1. MgZnSnHgTe4 in C2: SG4 (remark: doubtful: it includes the strain energy of another functional's geometry) energy of mixing from MgZnHg2Te4 and MgZnSn2Te4 in the I-42m structure 11.54 meV/atom